{"formula": "amorphous SiO₂ with 4.1 × 10¹⁴ OH groups/cm²", "case": "reaction O-H* + SiMe2Cl2 → O-SiMe2Cl* + HCl (first ligand exchange), calculated in a cell of 1.45 square nanometers", "xc": "HSE06-D3(BJ)//r2SCAN+rVV10", "remark": "not checked against measurements; one patch of a glass that a learned potential made", "adsorption energy before reaction (negative if bound) [eV]": -0.94, "reaction energy (from the separated reactants to the separated products) [eV]": -0.38, "reaction energy (from the separated reactants to the separated products, at the best site found) [eV]": -0.67, "reaction energy (from the separated reactants to the adsorbed products, before desorption) [eV]": -0.70, "desorption energy of the gaseous product [eV]": 0.32}
{"formula": "(110) CuCl surface", "case": "reaction Cu(SMe2)* + Cl* → Cu vacancy + CuCl(SMe2)(g) at a top Cu atom (originally bonded to 3 Cl), simulation cell with a 1.60 nm² cross-section parallel to the surface", "xc": "rev-vdW-DF2//r2SCAN+rVV10", "remark": "not checked against measurements; the whole slab distorted, so it may not be the real surface", "desorption energy of the etch product [eV]": 1.65}
{"formula": "MoP", "sg": "P-6m2", "case": "interstitial Cl, most stable site, Cl next to 3 Mo and 6 P", "xc": "r2SCAN", "vibrational energy ħω of Cl in the fixed host (lowest of three modes) [meV]": 28, "vibrational energy ħω of Cl in the fixed host (middle of three modes) [meV]": 64, "vibrational energy ħω of Cl in the fixed host (highest of three modes) [meV]": 64}
{"formula": "AlH₃(N(CH₃)₃)* → AlH₃* + N(CH₃)₃* on Mo(110) precovered with 8.0 Cl per nm²", "case": "1.12 nm² of surface per periodic cell", "xc": "harmonic transition-state theory on RPBE//rev-vdW-DF2", "remark": "the layer rearranges into a higher form than its reference, and a lower one may exist; it may split as it lands; the barrier may be too high, as the path starts above the reactants' lowest state; only an estimate, as no saddle converged; may be too fast, as any rise to the separated fragments isn't counted", "log10 of the forward rate constant in s⁻¹ (200 °C)": -1.0, "log10 of the forward rate constant in s⁻¹ (300 °C)": 1.8, "log10 of the forward rate constant in s⁻¹ (400 °C)": 3.7}
{"formula": "gas-phase dissociation V(NtBu)Br3 → VBr3 + NtBu", "xc": "B2GP-PLYP-D3(BJ)//ωB97X-D3(BJ)", "remark": "not checked against measurements; the double hybrid and the other functionals disagree; an electronic state is unsure", "bond dissociation energy at 0 K [eV]": 5.52}
{"formula": "germanium dangling bond with two Ge neighbors and one O neighbor, near the interface between Ge(001) and SiO₂", "case": "0.6 Å into the Ge from interface 1, total charge 0, reaction: Ge• + NH3 → Ge-NH2 + H", "xc": "r2SCAN + harmonic transition-state theory", "remark": "one path at one site in one model; the bonds that change differ from those named; the released atom ends up bonded, not free; only H's modes are counted; no tunnelling; not checked against measurements", "kinetic isotope effect on the reverse rate, hydrogen over deuterium (at 125 °C)": 2.5, "kinetic isotope effect on the reverse rate, hydrogen over deuterium (at 400 °C)": 1.8}
{"formula": "gaseous NbF5(OH2)", "case": "name: aquapentafluoroniobium", "xc": "binary-encounter-Bethe (BEB) theory on G0W0 levels//ωB97X-D3(BJ)", "remark": "not checked against measurements", "electron-impact ionization rate coefficient (Maxwellian electrons, kT = 2 eV) [m³/s]": 3.4e-17, "electron-impact ionization rate coefficient (Maxwellian electrons, kT = 3 eV) [m³/s]": 5.8e-16, "electron-impact ionization rate coefficient (Maxwellian electrons, kT = 5 eV) [m³/s]": 6.6e-15, "electron-impact ionization rate coefficient (Maxwellian electrons, kT = 10 eV) [m³/s]": 5.2e-14}
{"formula": "monoclinic HfO2", "sg": "P21/c", "case": "N on O's site next to Ta on Hf's site, on the O site with 3 Hf neighbours at a mean 2.08 Å, net spin 1 μB at charge +3 and 0 μB at charge +2, in a metastable form at charge +3", "xc": "HSE06", "remark": "one charge is never the lowest (negative U); the pair isn't bound at some charges; such values missed their lab check", "relaxation energy (charge +3, from the geometry of charge +2) [eV]": 1.28, "Huang Rhys factor (charge +3, from the geometry of charge +2)": 32, "effective phonon energy (charge +3, along the +3/+2 configuration coordinate) [meV]": 35, "relaxation energy (charge +2, from the geometry of charge +3) [eV]": 1.33, "Huang Rhys factor (charge +2, from the geometry of charge +3)": 33, "effective phonon energy (charge +2, along the +3/+2 configuration coordinate) [meV]": 35}
{"formula": "Ta4N5", "sg": "I4/m", "case": "dissolved Cd, rich limits set by the pure elements or spontaneous vacancies, ignoring other compounds", "xc": "optB86b-vdW on r2SCAN geometries", "remark": "not checked against measurements; this route is in doubt", "equilibrium activation energy of diffusion as an interstitial, from its most stable site (Ta-rich) [eV]": 5.11, "equilibrium activation energy of diffusion as an interstitial, from its most stable site (N-rich) [eV]": 5.99}
{"formula": "H–I bond cleavage (HI* → H* + I*) on the F-covered (14.5 atoms/nm²) Si termination of tetragonal WSi₂(112)", "case": "1.24 nm² of surface per periodic cell", "xc": "harmonic transition-state theory on optB88-vdW//rev-vdW-DF2", "remark": "the same calculation in rev-vdW-DF2 missed its lab check on clean surfaces' barriers; the layer has a lower arrangement that the search missed; the surface itself rearranges; counts from the reactant's rearranged layer; the top may be too high, as its layer is in a higher form than the reactant's; may include a further rebuilding of the surface", "log10 of the reaction probability per collision from the gas (300 °C, if the layer doesn't block it)": -5.5}
{"formula": "amorphous CaMgSi2O6", "case": "reaction Mg-O + NH3 → Mg-NH2 + H-O of one molecule with one Mg-O bond, lowest found in a search over such bonds", "xc": "rev-vdW-DF2 on r2SCAN+rVV10 geometries", "remark": "barely checked against measurements; a learned potential made the glass; probably about 0.2 eV too low, to judge by coupled cluster on molecules; the search is unsure in glasses with a metal; not counting bonds whose product is barely a minimum", "transition-state energy (relative to the free gas and the empty glass) [eV]": 1.03}
{"formula": "substitutional Cl on the Sc sublattice at the Al₃Sc(111)/Si-terminated 3C-SiC(111) coincidence interface", "case": "solute coverage 1 atom per 1.16 nm², 4:13 coincidence cell, 13.9° rotation, SiC strained 4.1% and 4.1%", "xc": "PBEsol", "remark": "the same calculation in r2SCAN missed its lab check; an idealized interface, with no sites tried inside the SiC; the conductor would break within itself first", "Rice-Wang change in the work of separation per solute atom (negative if embrittling) (solute on the Al3Sc fracture surface) [eV]": -0.64}
{"formula": "initially bare α-Al2O3(1-102), after replacing 6.6 O per nm² by 2 Cl each", "case": "1.22 nm² cell", "xc": "r2SCAN+rVV10", "remark": "a rebuilt layer, which a real surface needn't reach; from a provisional projection", "mean Cl-Al ICOHP (added Cl bonded to 1 Al) [eV]": -6.91, "mean Cl-Al bond order ICOBI (added Cl bonded to 1 Al)": 0.81}
{"formula": "intermediate 3 for the HF₂⁻-mediated scission of the Si–N bond in SiF₃–N(SiH₃)₂ (model cluster for SiNₓ) in water", "case": "4 further explicit waters, etchant at 1 mol/L, associative path; at this point: adduct", "xc": "B3LYP-D4/C-PCM", "Si-N distance (bond to the leaving group) [Å]": 2.002}
{"formula": "SiC", "sg": "P6₃mc, no. 186", "case": "C vacancy at the C-type core of the Frank partial of vacancy character, 4H polytype, b = 1/4[0001], u = ⟨11-20⟩, stacking-fault plane (0001), lowest-energy core model found, linear defect density 1 per 12.3 Å", "xc": "dielectric-dependent r2SCAN hybrid on r2SCAN geometries", "remark": "the same calculation in r2SCAN missed its lab check in Si; may include the metastable core's own relaxation", "binding energy to the dislocation (positive if they attract, Fermi level at mid-gap, charge 0 at the core and +2 in the bulk) [eV]": 4.68}
{"formula": "clean Cu(111) surface", "case": "F atom (bonded to C; one of 3 alike) of intact adsorbed CF3I, at a coverage of 1.14/nm²", "xc": "PBEsol ΔSCF on r2SCAN+rVV10 geometries", "remark": "not checked against measurements; a charge-transfer final state, so the main line may lie higher", "core-level F 1s binding-energy shift (relative to F bonded to C in gaseous CF3I, after adding the adsorbate-free surface's work function) [eV]": -2.06}
{"formula": "reaction NiCp(NO)* → Ni(cyclo[CCHCHCHCH])(NO)* + H* on Al-terminated Ni2Al3(10-11)", "xc": "optB88-vdW//rev-vdW-DF2", "remark": "this method puts whole depositions too far uphill", "reaction energy (each species adsorbed separately) [eV]": -0.11}
{"formula": "NbAl₃", "sg": "I4/mmm, no. 139", "case": "B bound to the Al vacancy, vacancy-trapped B, energetically preferred among inequivalent Al sites, 4 Nb and 8 Al nearest neighbours, vacancy creation counted, relative to α-rhombohedral B, extracted Al to the pure element", "xc": "PBEsol on rescaled r2SCAN geometries", "remark": "not checked against measurements", "solution energy (without zero-point energy) [eV]": 1.82}
{"formula": "amorphous In-Zn mixed oxide with a molar In-to-Zn ratio of 2:1", "case": "O atom (bonded to 3 In and 1 Zn at 2.11 to 2.39 Å), defect-free quenched configuration #7", "xc": "HSE06 on r2SCAN geometries", "remark": "such values missed their lab check; a learned potential made the glass", "quadrupole coupling C_Q of ¹⁷O [MHz]": 3.17}
{"formula": "amorphous In-Ga mixed oxide with a molar In-to-Ga ratio of 1:1", "case": "O atom (bonded to 2 In and 2 Ga; 3.67 Å from the defect) at an O vacancy (charge 0; the missing O was bonded to 2 In and 2 Ga; nearest metals Ga at 1.3 Å, In at 1.9 Å, In at 2.2 Å, Ga at 2.6 Å and Ga at 3.6 Å)", "xc": "r2SCAN", "remark": "such values missed their lab check; a learned potential made the glass", "quadrupole coupling C_Q of ¹⁷O [MHz]": -2.38, "field-gradient asymmetry η": 0.65}
{"formula": "amorphous In-Ga-Zn-O (In:Ga:Zn = 5:1:3)", "case": "In atom (with a share of the trapped electrons; neighbours O at 2.09, 2.17, 2.28 and 2.35 Å; nearest metal In at 2.76 Å; 1.84 Å from the defect) at an O vacancy with one H 2.4 Å away (charge -1; as H on metal; the missing O was bonded to 2 In, 1 Ga and 1 Zn; the metals nearest to the vacant site are In at 1.5 Å, In at 1.8 Å, Zn at 2.6 Å, Ga at 2.9 Å and Zn at 3.7 Å)", "xc": "HSE06 on r2SCAN geometries", "remark": "such values missed their lab check, which had only other elements; a learned potential made the glass; it may ionize in a larger cell; metals trap two of the electrons, and in HSE06 such forms are almost never as stable as charge +1", "quadrupole coupling C_Q of ¹¹⁵In [MHz]": -203, "field-gradient asymmetry η": 0.52}
{"formula": "gaseous NHEt", "case": "name: ethylaminyl radical", "xc": "binary-encounter-Bethe (BEB) theory on Hartree-Fock orbitals with an ωB97M-V threshold", "remark": "not checked against measurements; its ionization threshold is unsure", "total electron-impact ionization cross section at 12 eV [Å²]": 0.130}
{"formula": "amorphous In-Ga mixed oxide with a molar In-to-Ga ratio of 1:5", "case": "In atom (bonded to 5 O; 3.52 Å from the defect) at an O vacancy with one H 4.1 Å away (charge +1; as H on metal; the missing O was bonded to 3 Ga; the metals nearest to the vacant site are Ga at 2.2 Å, Ga at 2.6 Å, Ga at 2.9 Å, Ga at 3.1 Å and Ga at 3.1 Å)", "xc": "r2SCAN", "remark": "such values missed their lab check, which had only other elements; a learned potential made the glass", "quadrupole coupling C_Q of ¹¹⁵In [MHz]": 88, "field-gradient asymmetry η": 0.85}
{"formula": "anatase TiO₂", "sg": "I4₁/amd, no. 141", "case": "Mn replacing Ti, total magnetization (μB): 2 for q = +1, 3 for q = 0", "xc": "DD-r2SCAN", "remark": "the same atoms are lower as another defect; the spin is unsure; may be a broken-symmetry spin state; from an extrapolated curve; such values missed their lab check", "relaxation energy (charge +1, from the geometry of charge 0) [eV]": 1.21, "Huang Rhys factor (charge +1, from the geometry of charge 0)": 28}
{"formula": "Ca-doped wurtzite ZnS with Ca on 8.33% of cation sites", "case": "fully relaxed, single Zn₄₄Ca₄S₄₈ SQS", "xc": "r2SCAN", "remark": "not checked against measurements", "static permittivity perpendicular to c (at fixed strain)": 8.33, "static permittivity along c (at fixed strain)": 9.17, "optical permittivity perpendicular to c": 5.22, "optical permittivity along c": 5.31}
{"formula": "H₂O adsorbed on Si-terminated IrSi(011) (axes b < a < c) carrying 15.3 preadsorbed Si per nm²", "case": "1.57 nm² of surface per periodic cell", "xc": "rev-vdW-DF2", "remark": "the surface itself rearranges; the layer is metastable", "net Bader charge on the adsorbate [e]": -0.07, "work function change on adsorption [eV]": -0.17, "highest harmonic wavenumber of the adsorbate [cm-1]": 3456}
{"formula": "amorphous Si3N4 with 4.3 NH2 and 4.3 NH per nm²", "case": "F atom (bonded to Cl; accepting an H bond from N; one of 3 alike) of intact adsorbed ClF3, coverage 0.86 per nm²", "xc": "r2SCAN ΔSCF on r2SCAN+rVV10 geometries", "remark": "not checked against measurements; one small patch, and a learned potential made the glass; the surface is metastable, as it has a lower form; at best metastable, as a reacted form is lower; less sure, as electrons probably drifted into a level that the hole pulls down", "core-level F 1s binding-energy shift (relative to F bonded to Cl in gaseous ClF3, a mean over 3 such atoms) [eV]": -4.94, "final-state (screening) part of the F 1s shift (relative to F bonded to Cl in gaseous ClF3, a mean over 3 such atoms) [eV]": -2.17}
{"formula": "bare Si(100) slab with p(2×2) dimer buckling", "case": "Cl atom (in Cl3Mo; bonded to Mo, and to Si of the surface; one of 2 alike) of reacted MoCl5 (split into Cl3Mo (on Si) and 2 × Cl (on Si)), at a coverage of 0.85/nm²", "xc": "r2SCAN ΔSCF on r2SCAN+rVV10 geometries", "remark": "its lab check passed, but had no case like this; other products may be lower", "core-level Cl 2p3/2 binding energy (from the vacuum level of the adsorbate-free surface, calibrated to one measured line) [eV]": 204.01}
{"formula": "zinc-blende GaP", "sg": "F-43m", "case": "Ta on Ga's site, charge 0, spin 1, about Td symmetry, nucleus: Ga with 4 P at 2.35 to 2.37 Å, 3.89 Å from the atom with the most spin, mean of 12 alike", "xc": "PBEsol on HSE06 geometries", "remark": "the isotropic part lacks core polarization", "isotropic ⁶⁹Ga hyperfine coupling a [MHz]": 98.4, "axial ⁶⁹Ga hyperfine coupling b (A∥ = a + 2b) [MHz]": 2.67}
{"formula": "adsorbate-free Si₀.₅Ge₀.₅(100)-p(2×2) (buckled dimers)", "case": "etch step PF3(g) → F (on 1 Si) + PF2 (on 1 Ge) (PF3 breaking its P-F bond), computational cell spanning 1.22 nm² in the surface plane", "xc": "r2SCAN+rVV10", "remark": "its k-points omit Γ, so the gap may be too wide; one random arrangement of the alloy", "calculated gap of the thin slab with its surface states (before the step) [eV]": 0.57, "calculated gap of the thin slab with its surface states (at the transition state) [eV]": 0.60, "calculated gap of the thin slab with its surface states (with the products adsorbed) [eV]": 0.51}
{"formula": "single tungsten adatom on the (111) surface of rhodium with quarter-monolayer oxygen coverage", "xc": "PBEsol", "remark": "the same calculation in r2SCAN+rVV10 missed its lab check on metal adatoms; a lower site may have been missed; the added element's arrangement is assumed; one such structure, met by chance", "adsorption energy from the free atom, once it has entered or rearranged the surface [eV]": -10.074}
{"formula": "amorphous In-Ga-Zn-O (In:Ga:Zn = 2:3:1)", "case": "O atom (bonded to 2 Ga and 1 Zn; to 3 Ga without the defect; 2.34 Å from the defect) at an O vacancy (charge +2; the missing O was bonded to 2 In, 1 Ga and 1 Zn; nearest metals In at 2.0 Å, Zn at 2.0 Å, In at 2.4 Å, Ga at 2.6 Å and Ga at 3.6 Å)", "xc": "LAK on r2SCAN geometries", "remark": "such values missed their lab check; a learned potential made the glass", "quadrupole coupling C_Q of ¹⁷O [MHz]": 3.65}